Simulation summary

## amorphous InGaZnO4 surface model (OH coverage = 6.9 nm⁻²), gain peak (mostly the O-H stretch of OH bonded to Ga and Si) in the infrared difference spectrum (after less before, reacting groups only, field normal to the surface, 20 cm-1 line width) of the step O-SiH2(NHtBu)* + H2O → O-SiH2(OH)* + tBuNH2 (earlier: SiH2(NHtBu)2 binds at O-H and loses NHtBu as tBuNH2), cell area 1.2 nm²
r2SCAN+rVV10 results
remark: not checked against measurements; one small patch, and a learned potential made the glass; the product may have lower forms
infrared intensity gained (per cell, as that of one line of the same height): 36 km/mol

## LaCl3(10-10), reaction La* + Cl* + HBr(g) → LaBr* + HCl(g) at a top La atom (originally bonded to 8 Cl), 1.96 nm² surface cell
ωB97M-V//r2SCAN+rVV10 results
remark: not checked against measurements
reaction energy of the ligand's uptake: -0.09 eV

## theta-Al2O3 [C2/m], vacancy of O next to a vacancy of O, charge -1, spin 1/2, on the O site with 3 Al at a mean 1.83 Å and the O site with 3 Al at a mean 1.79 Å, about C1 symmetry, nucleus: Al with 3 O at 1.79 to 1.84 Å, 3.15 Å from the atom with the most spin
r2SCAN on HSE06 geometries results
quadrupole coupling eQVzz/h of ²⁷Al: 11.8 MHz
net spin on the atom (in its Voronoi cell): 0.132 electrons

## Si(100)-2×1 saturated with one NH2 and one H per dimer (NH2 groups aligned on one side of the row), band of the Si-N stretch of NH2 bonded to Si (2 modes per cell) at the reacting site after the step N-H* + HfCl4 → N-HfCl3* + HCl, cell area 1.2 nm²
r2SCAN+rVV10 results
remark: the product may have lower forms
harmonic wavenumber (intensity-weighted mean): 805 cm-1
harmonic wavenumber with D in place of H: 763 cm-1

## α-cristobalite SiO2(101) with a single-silanol density of 4.9 nm⁻², band of the C-H stretch of CH bonded to two C and O (3 modes per cell) at the reacting site after the step O-H* + Hf(OiPr)4 → O-Hf(OiPr)3* + iPrOH, cell area 1.6 nm²
rev-vdW-DF2 results
remark: not checked against measurements; the product may have lower forms
infrared intensity (per cell, field normal to the surface): 36 km/mol

## hydrogen-terminated germanium (111) with one Ge-H bond per top-layer atom, etch step (*Ge)3GeH + CF3(g) → (*Ge)3Ge• + CHF3(g) (CF3• taking H), 1.25 nm² surface cell
HSE06-D3(BJ)//r2SCAN+rVV10 with a ωB97M-V cluster correction results
remark: not checked against measurements
adsorption energy before reaction (negative if bound): -0.11 eV
reaction energy (from the separated reactants to the separated products): -1.63 eV
reaction energy (from the separated reactants to the adsorbed products, before desorption): -1.76 eV
desorption energy of the gaseous product: 0.13 eV

## In2O3 (Ia-3) with Se on 3.12% of the In sites (9.5×10²⁰ cm⁻³), periodic array of neutral dopants, site beside 6 O, at the undoped r2SCAN lattice, site symmetry 1, no spin-orbit coupling
HSE06 on r2SCAN geometries results
remark: this method missed its lab check; another form is close in energy, and other methods may prefer it
rise of the absorption edge (undoped host with as many electrons in rigid bands): 1.213 eV
optical effective mass (undoped host with as many electrons in rigid bands): 0.375 m_e
unscreened plasma energy (undoped host with as many electrons in rigid bands): 1.87 eV

## monoclinic zirconia [P21/c, #14], Nb-Mg pair (NbZr–MgZr), charge -2, spin 1/2, about C1 symmetry, nucleus: Zr with 7 O at 2.06 to 2.28 Å, 3.44 Å from the atom with the most spin
DD-PBE0 on HSE06 geometries results
net spin on the atom (in its Voronoi cell): 0.008 electrons

## a-In-Ga-O (cation ratio In:Ga = 1:5), Ga atom (bonded to 4 O; 3.56 Å from the defect) at an O vacancy (charge 0; the missing O was bonded to 1 In and 2 Ga; nearest metals Ga at 1.3 Å, Ga at 1.8 Å, In at 2.4 Å, Ga at 3.3 Å and Ga at 3.6 Å)
r2SCAN results
remark: such values missed their lab check; a learned potential made the glass
quadrupole coupling C_Q of ⁷¹Ga: -22.7 MHz
field-gradient asymmetry η: 0.63

## Cu diffusion along the symmetrical [1-10] tilt boundary (Σ = 3, (112) boundary plane) in face-centred cubic Ir
r2SCAN results
remark: this method missed its lab check
segregation energy from its most stable site in bulk Ir (negative if bound): -0.22 eV

## GaP (gallium phosphide), Cu at the Ga position (CuGa), M_tot = 2 μ_B at q = 0, M_tot = 1 μ_B at q = -1
HISS + one-dimensional multiphonon theory with HSE06 coupling results
remark: from an extrapolated curve; other routes probably dominate; such values missed their lab check badly, and real capture can be far faster
direct multiphonon capture cross-section at 300 K (hole capture at charge -1): 8.3e-15 cm²

## amorphous In2O3, In atom (bonded to 6 O at 2.10 to 2.36 Å), defect-free, quenched sample 5
LAK on r2SCAN geometries results
remark: such values missed their lab check, which had only other elements; a learned potential made the glass
quadrupole coupling C_Q of ¹¹⁵In: 255 MHz

## a-In-Zn-O (cation ratio In:Zn = 1:1), Zn atom (bonded to 4 O; 3.54 Å from the defect) at an O vacancy holding one H (charge +1; as H on metal; the missing O was bonded to 1 In and 3 Zn; nearest metals Zn at 2.0 Å, In at 2.2 Å, Zn at 2.3 Å, In at 3.0 Å and Zn at 3.1 Å)
LAK on r2SCAN geometries results
remark: such values missed their lab check; a learned potential made the glass; includes a lasting rearrangement of the glass
quadrupole coupling C_Q of ⁶⁷Zn: -31.0 MHz

## fluorine-terminated anatase TiO2(101) with 5.2 terminal and 5.2 bridging F atoms per square nanometre, surface Ti atom (bonded to 4 O and F, and to I of the adsorbate; 1.7 Å below the adsorbate-free surface's top heavy atom) beside reacted SiH2I2 (split into FH2ISi (with F from the slab, with no bond to the surface) and I (on Ti)), 0.86 nm⁻² coverage
PBEsol ΔSCF on r2SCAN+rVV10 geometries results
remark: its lab check passed, but had no case like this; other products may be lower; less sure, as electrons probably drifted into a level that the hole pulls down; less sure for a transition metal in a compound
core-level Ti 2p3/2 binding-energy shift (relative to the substrate's own line): -0.20 eV

## 4H-silicon carbide, Ti-Cl pair (TiSi–ClC), 4H polytype, charge -1, spin 1, on the quasi-cubic site of C and the quasi-cubic site of Si, about Cs symmetry, nucleus: Ti with 4 C at 2.05 to 2.47 Å and 1 Cl at 2.37 Å, part of the defect and with the most spin
HSE06 results
remark: not checked against measurements
quadrupole coupling eQVzz/h of ⁴⁷Ti: 34.1 MHz
field-gradient asymmetry η: 0.13

## reaction Ru(hfac)2(CO)2* → Ru(hfac)2(CO)* + CO* on Ru(0001) precovered with 12.6 Si per nm², 1.59 nm² cell, hfac: hexafluoroacetylacetonate
r2SCAN+rVV10//rev-vdW-DF2 results
remark: the same calculation in rev-vdW-DF2 missed its lab check on clean surfaces' barriers; the layer has a lower arrangement that the search missed; the surface itself rearranges; the search may have missed a lower arrangement of the layer; it binds differently on the clean surface
energy of the transition state less that on the clean surface, both relative to the gas: 3.54 eV

## single Mo adatom on the Cu(111) surface whose outermost layer is one-quarter Ti
transition-state theory on PBEsol with r2SCAN+rVV10's prefactor results
remark: not checked against measurements; the added element's arrangement is assumed; the prefactor is assumed, and may be tenfold off
rate per path of exchange with a surface atom (25 °C): 3.0 s⁻¹
rate per path of exchange with a surface atom (100 °C): 880 s⁻¹
rate per path of exchange with a surface atom (250 °C): 570000 s⁻¹
rate per path of exchange with a surface atom (400 °C): 2.1e+07 s⁻¹

## reaction AlCpCl2* → AlCl2* + (Cp)* on Al/Cu-terminated η2-CuAl(001) (axes b < c < a)
rev-vdW-DF2 results
remark: this method missed its lab check
activation barrier from the adsorbed reactant: 0.71 eV
energy of the transition state relative to the gas-phase reactant: -1.56 eV

## reaction SiH3N(CH3)2* → N(CH3)2* + SiH3* on Si-terminated TaSi2(10-12) precovered with 3.9 N(CH3)2 per nm², surface cell area 1.53 nm²
harmonic transition-state theory on rev-vdW-DF2 results
remark: this method missed its lab check on clean surfaces' barriers; an adsorbed state may be short-lived; it may split as it lands; the barrier may be far too high, as the path may not begin at the reactant's lowest pose; the layer rearranges into a higher form than its reference, and a lower one may exist; a lower path, on which other bonds change too, may exist; may be too fast, as any rise to the separated fragments isn't counted
log10 of the forward rate constant in s⁻¹ (200 °C): -1.5
log10 of the forward rate constant in s⁻¹ (300 °C): 0.5
log10 of the forward rate constant in s⁻¹ (400 °C): 1.8

## amorphous In-Ga oxide (In:Ga = 1:2), O atom (bonded to 2 In and 1 Ga; 3.74 Å from the defect) at an O vacancy holding two H (charge +2; as one H on metal and a hydroxyl; the missing O was bonded to 2 In and 1 Ga; nearest metals Ga at 1.9 Å, In at 2.3 Å, In at 2.4 Å, In at 3.4 Å and Ga at 3.5 Å)
r2SCAN results
remark: such values missed their lab check; a learned potential made the glass; includes a lasting rearrangement of the glass
quadrupole coupling C_Q of ¹⁷O: 4.92 MHz
field-gradient asymmetry η: 0.21

## diamond (carbon), W substitutional (WC), charge -1, spin 1/2, about D2d symmetry, nucleus: C with 4 C at 1.50 to 1.56 Å, 2.58 Å from the atom with the most spin, mean of 4 alike
PBEsol on HSE06 geometries results
isotropic ¹³C hyperfine coupling a: 61.2 MHz
axial ¹³C hyperfine coupling b (A∥ = a + 2b): 2.23 MHz
net spin on the atom (in its Voronoi cell): 0.024 electrons

## cubic AlP (aluminum phosphide) [F-43m, #216], under (111)[11-2] shear, all other stress components relaxed
r2SCAN results
remark: this method missed its lab check; another distortion may set in much earlier
ideal shear strength (first peak of the true stress): 8.00 GPa
ratio of the ideal strength to the shear modulus: 0.191

## transition state at which Si2H6 silylates Ta(N(CH3)2)5 in the gas phase, yielding Ta(N(CH3)2)4(SiH3) + SiH3N(CH3)2, along the singlet reaction coordinate
ωB97X-D3(BJ) results
Ta-N distance (breaking bond): 2.27 Å
Ta-N Mayer bond order (breaking bond): 0.45
Si-Si distance (breaking bond): 2.39 Å
Si-Si Mayer bond order (breaking bond): 0.83
Ta-Si distance (forming bond): 3.17 Å
Ta-Si Mayer bond order (forming bond): 0.26

## GaN (wurtzite), Be content 16.7% and Ge content 16.7% of cation sites, fully relaxed, single Ga32Be8Ge8N48 SQS
PBEsol results
remark: not checked against measurements
electromechanical coupling kt²: 0.9 %

## short-circuited SrRuO3/PbTiO3/SrRuO3 (001) capacitor with a tetragonal P4mm film and RuO2-terminated electrodes, 17 cation planes thick, ending in PbO, cubic perovskite SrRuO3 strained to fit the film, abrupt single-domain model, with La in place of all the outermost cations at its top interface, polarized away from the top interface, at the interface that the polarization points toward
r2SCAN+rVV10 results
remark: not checked against measurements
distance from the film's outermost cations to the electrode's first plane: 1.67 Å
buckling of the electrode's first plane: 0.14 Å
Bader charge of the nearer half of the electrode: -3.32 e/nm²
mean Bader charge of the film's outermost O: -1.16 e
greatest height of the film's O beyond its outermost cations: -0.37 Å

## amorphous In-Zn oxide (In:Zn = 5:1), O atom (bonded to 3 In and 1 Zn; to 4 In without the defect; 3.18 Å from the defect) at interstitial H (charge -1; as H on metal; nearest metals In at 1.9 Å, In at 1.9 Å, In at 3.2 Å, In at 3.2 Å and In at 3.5 Å)
r2SCAN results
remark: not checked against measurements; a learned potential made the glass; usually not the lowest form at this charge; includes a lasting rearrangement of the glass; without the cell's charged background, about 0.2 eV higher per unit of positive charge; with the core hole its sign may differ
initial-state O 1s binding-energy shift (relative to its element's mean in the defect-free film): -0.23 eV
initial-state O 1s binding-energy shift (relative to the same atom without the defect): -0.25 eV

## NiAl [Pm-3m], N at a vacancy of Ni near Ni on Al's site
PBEsol results
remark: not checked against measurements
formation energy relative to that of N's most stable site (extreme Ni-rich limit, where a native defect costs no energy): 0.02 eV
formation energy relative to that of N's most stable site (extreme Al-rich limit, where a native defect costs no energy): 1.95 eV
formation energy relative to that of N's most stable site (chemical potentials midway between their two extremes): 0.95 eV

## gas-phase reaction LaCp2(iPr) → LaCp2 + iPr
a collision-limit estimate on PBE0-D3(BJ) results
remark: not checked against measurements
log10 of an upper bound on the high-pressure rate constant in s⁻¹ (200 °C): -3.4
log10 of an upper bound on the high-pressure rate constant in s⁻¹ (300 °C): 0.8
log10 of an upper bound on the high-pressure rate constant in s⁻¹ (400 °C): 3.8

## the transition state of the gas-phase protolysis Ga(CH3)2Cl + HCl → Ga(CH3)Cl2 + CH4, singlet path
ωB97X-D3(BJ) results
Ga-C distance (breaking bond): 2.08 Å
Ga-C Mayer bond order (breaking bond): 0.73
H-Cl distance (breaking bond): 1.50 Å
H-Cl Mayer bond order (breaking bond): 0.55
Ga-Cl distance (forming bond): 2.48 Å
Ga-Cl Mayer bond order (forming bond): 0.46

## the reaction Ti(CH3)2Cp2(g) + 1/3 Si3H8(g) → TiSi(s) + 16/7 CpH(g) + 4/3 H2(g) + 4/7 CH4(g)
ωB97M-V with measured sublimation enthalpies and rev-vdW-DF2's formation energy of the solid results
remark: this method missed its lab check
reaction enthalpy at 298 K: -0.12 eV

## hydroxylated wurtzite ZnO(0001), OH_br density = 5.6 nm⁻² (br = bridging), reaction O-H* + SnBr4 → O-SnBr3* + HBr (first ligand exchange), 1.08 nm² surface cell
RPBE//r2SCAN+rVV10 results
remark: r2SCAN+rVV10 missed its lab check on barriers; a higher saddle may lie on the way; the path ends above the lowest product, and the step's own rise may be far lower; the polar slab has an unscreened field; the saddle covers only a later part of the step; the saddle may be that of another motion
overall barrier (largest rise from any state to a later one, desorption included): 2.17 eV

## bare Co(0001) surface, Cl atom (bonded to Mo, and to 2 Co of the surface; one of 2 alike) of intact adsorbed MoOCl4, 1.19 nm⁻² coverage
r2SCAN on r2SCAN+rVV10 geometries results
remark: at best metastable, as a reacted form is lower
Bader charge of Cl (ground state): -0.54 e
Bader charge of Cl (with the core hole, counting its charge): -0.04 e
adsorbate's gain of Bader electrons with the core hole (which overstates the charge transfer): 0.71